Formula; Space group; System; Functional; Vacuum work function [eV]
cubic cobalt indium germanide (Co2InGe); Fm-3m; (331) face; r2SCAN meta-GGA; 4.5